Q: What does PBEsol give for Co$_{7}$Ge$_{6}$Hf$_{4}$ (No. 229) (+3% shear strain between [110] and [001])?
A: The average distance from each atom to its closest neighbor is 2.458 Å, the minimum distance from Ge to its nearest neighbors is 2.372 Å and the longest Ge–neighbour distance in the first coordination sphere is 2.457 Å.

Task: estimate the PBE result for LaPd$_{2}$Si$_{2}$ (No. 139) (on the lattice of LaMn2Si2).
Answer: average distance from each atom to its closest neighbor 2.574 Å and average distance from the Pd site to its 4 nearest neighbors 2.473 Å

Q: What does PBE give for NiSi$_{8}$Ti$_{7}$ (No. 8) (-4.5% biaxial strain in the (001) plane, other dimensions held)?
A: The average distance from each atom to its closest neighbor is 2.378 Å, the minimum distance from Si to its nearest neighbors is 2.305 Å and the longest Si–neighbour distance in the first coordination sphere is 2.850 Å.

Task: estimate the PBEsol result for a nanosheet of SSn.
Answer: average distance from each atom to its closest neighbor 2.557 Å, vertical distance between the top and bottom atoms 2.833 Å, lattice constant a 4.044 Å, lattice constant b 4.090 Å and average distance from the Sn site to its 3 nearest neighbors 2.707 Å

Task: estimate the r2SCAN result for perovskite CrO$_{3}$Y (+2% biaxial strain in the (100) plane, other dimensions held) (remark: not the ground state).
Answer: average distance from each atom to its closest neighbor 2.065 Å, minimum distance from Y to its nearest neighbors 2.262 Å and longest Y–neighbour distance in the first coordination sphere 2.733 Å

Task: estimate the rev-vdW-DF2 result for PbSi2C2Sn (P3m1) (-3.6% uniaxial strain along [0001], other dimensions held).
Answer: average distance from each atom to its closest neighbor 2.110 Å, minimum distance from Sn to its nearest neighbors 2.244 Å and longest Sn–neighbour distance in the first coordination sphere 2.324 Å

Q: What does r2SCAN+D3(BJ) give for Nb2WMoS8 (P3m1) (+3% biaxial strain in the (0001) plane, other dimensions held)?
A: The average distance from each atom to its closest neighbor is 2.461 Å, the minimum distance from Mo to its nearest neighbors is 2.446 Å and the longest Mo–neighbour distance in the first coordination sphere is 2.448 Å.

Task: estimate the PBE result for a nanosheet of NbTe$_{2}$ (+2.4% biaxial strain in its plane).
Answer: average distance from each atom to its closest neighbor 2.839 Å, vertical distance between the top and bottom atoms 3.622 Å, minimum distance from Nb to its nearest neighbors 2.839 Å and longest Nb–neighbour distance in the first coordination sphere 2.839 Å

Q: What does PBE give for HfW2TiO8 (Cmm2) (+1.5% biaxial strain in the (001) plane, other dimensions held)?
A: The average distance from each atom to its closest neighbor is 2.009 Å, the minimum distance from Ti to its nearest neighbors is 2.028 Å and the longest Ti–neighbour distance in the first coordination sphere is 2.174 Å.

Q: What does r2SCAN give for Sr2ZrTaO6 (P4/mmm) (on the lattice of Ba2ZrTaO6)?
A: The average distance from each atom to its closest neighbor is 2.230 Å and the average distance from the Sr site to its 12 nearest neighbors is 2.936 Å.

Task: estimate the PBEsol result for eta-CFe$_{2}$ (+3% biaxial strain in the (100) plane, other dimensions held).
Answer: average distance from each atom to its closest neighbor 1.937 Å, minimum distance from C to its nearest neighbors 1.937 Å and longest C–neighbour distance in the first coordination sphere 1.960 Å

Q: What does r2SCAN give for C$_{3}$Nb$_{2}$Ta (No. 71) (on the lattice of TaNb2N3)?
A: The average distance from each atom to its closest neighbor is 2.198 Å and the average distance from the C site to its 6 nearest neighbors is 2.208 Å.

Q: What does PBEsol give for a nanosheet of Sb$_{2}$SeTe$_{2}$ (+1.5% biaxial strain in its plane)?
A: The average distance from each atom to its closest neighbor is 2.949 Å, the vertical distance between the top and bottom atoms is 7.115 Å, the minimum distance from Sb to its nearest neighbors is 2.817 Å and the longest Sb–neighbour distance in the first coordination sphere is 3.143 Å.

Q: What does PBEsol give for Ge$_{6}$Hf$_{2}$Ni$_{3}$Pt$_{3}$Zr$_{4}$ (No. 115) (+0.75% shear strain between [100] and [001])?
A: The average distance from each atom to its closest neighbor is 2.570 Å, the minimum distance from Pt to its nearest neighbors is 2.608 Å and the longest Pt–neighbour distance in the first coordination sphere is 2.646 Å.

Q: What does PBE give for CoFe (No. 187) (+6.75% shear strain between [0001] and [11-20]) (remark: not the ground state)?
A: The average distance from each atom to its closest neighbor is 2.498 Å, the minimum distance from Fe to its nearest neighbors is 2.498 Å and the longest Fe–neighbour distance in the first coordination sphere is 2.636 Å.

Task: estimate the PBE result for Al$_{2}$O$_{3}$ (No. 12) (on the lattice of Ga2O3).
Answer: average distance from each atom to its closest neighbor 1.864 Å and average first-shell bond length around the Al site 1.959 Å

Task: estimate the PBEsol result for Cr$_{2}$N$_{8}$Ta$_{5}$W (No. 8) (on the lattice of WMo5Cr2N8).
Answer: average distance from each atom to its closest neighbor 2.098 Å and average distance from the Ta site to its 6 nearest neighbors 2.141 Å

Q: What does LDA give for CdSb (No. 61) (+1.5% biaxial strain in the (001) plane, other dimensions held)?
A: The average distance from each atom to its closest neighbor is 2.802 Å, the minimum distance from Cd to its nearest neighbors is 2.802 Å and the longest Cd–neighbour distance in the first coordination sphere is 3.077 Å.

Task: estimate the rev-vdW-DF2 result for ordered GeS$_{0.5}$Se$_{0.5}$ (No. 11) (+1.5% uniaxial strain along [010], other dimensions held).
Answer: average distance from each atom to its closest neighbor 2.498 Å, minimum distance from Se to its nearest neighbors 2.593 Å and longest Se–neighbour distance in the first coordination sphere 2.601 Å

Q: What does rev-vdW-DF2 give for MoSe$_{6}$SnTi (No. 8) (on the lattice of SnTiMoS6)?
A: The average distance from each atom to its closest neighbor is 2.542 Å and the average distance from the Se site to its 3 nearest neighbors is 2.577 Å.

Q: What does PBEsol give for Ag$_{3}$Cd (No. 194) (+1.5% uniaxial strain along [0001], other dimensions held)?
A: The average distance from each atom to its closest neighbor is 2.883 Å, the minimum distance from Cd to its nearest neighbors is 2.901 Å and the longest Cd–neighbour distance in the first coordination sphere is 2.945 Å.

Task: estimate the PBE result for SSe$_{5}$Sn$_{6}$ (No. 12) (on the lattice of Pb6SSe5).
Answer: average distance from each atom to its closest neighbor 3.036 Å and average distance from the Sn site to its 6 nearest neighbors 3.092 Å

Q: What does r2SCAN give for a sheet of HfSn2S3Se3?
A: The average distance from each atom to its closest neighbor is 2.587 Å, the vertical distance between the top and bottom atoms is 2.999 Å, the lattice constant a is 6.502 Å and the average distance from the Hf site to its 3 nearest neighbors is 2.510 Å.

Q: What does r2SCAN give for IrO$_{4}$Ru (No. 113) (+3% biaxial strain in the (110) plane, other dimensions held)?
A: The average distance from each atom to its closest neighbor is 1.991 Å, the minimum distance from O to its nearest neighbors is 1.955 Å and the longest O–neighbour distance in the first coordination sphere is 2.057 Å.

Task: estimate the PBEsol result for GePdPtSi (No. 31) (+2% uniaxial strain along [001], other dimensions held).
Answer: average distance from each atom to its closest neighbor 2.454 Å, minimum distance from Pd to its nearest neighbors 2.485 Å and longest Pd–neighbour distance in the first coordination sphere 3.070 Å

Task: estimate the PBEsol result for wurtzite InSb (-1.5% biaxial strain in the (0001) plane, other dimensions held).
Answer: average distance from each atom to its closest neighbor 2.791 Å, minimum distance from In to its nearest neighbors 2.791 Å and longest In–neighbour distance in the first coordination sphere 2.810 Å

Q: What does PBE+D3(BJ) give for Hf2SeTe3 (P3m1) (on the lattice of Mo2SeTe3)?
A: The average distance from each atom to its closest neighbor is 2.764 Å and the average distance from the Hf site to its 6 nearest neighbors is 2.788 Å.

Q: What does LDA give for Hg6S2Se3Te (P3m1) (on the lattice of Cd6S2Se3Te)?
A: The average distance from each atom to its closest neighbor is 2.563 Å and the average distance from the Hg site to its 4 nearest neighbors is 2.598 Å.

Q: What does PBE give for CoLa$_{2}$O$_{4}$ (No. 139) (on the lattice of Nd2CoO4)?
A: The average distance from each atom to its closest neighbor is 2.106 Å and the average distance from the La site to its 9 nearest neighbors is 2.598 Å.

Q: What does r2SCAN give for NASICON-type O$_{12}$P$_{3}$RbSn$_{2}$ (+1.6% uniaxial strain along [0001], other dimensions held)?
A: The average distance from each atom to its closest neighbor is 1.665 Å, the minimum distance from Sn to its nearest neighbors is 2.032 Å and the longest Sn–neighbour distance in the first coordination sphere is 2.051 Å.

Q: What does PBE give for SSe$_{2}$Sn$_{3}$ (No. 164) (on the lattice of Pb3SSe2)?
A: The average distance from each atom to its closest neighbor is 3.061 Å and the average distance from the Sn site to its 6 nearest neighbors is 3.075 Å.

Q: What does rVV10 give for OPtSe (No. 156) (on the lattice of PtOTe)?
A: The average distance from each atom to its closest neighbor is 2.379 Å and the average distance from the Se site to its 6 nearest neighbors is 2.758 Å.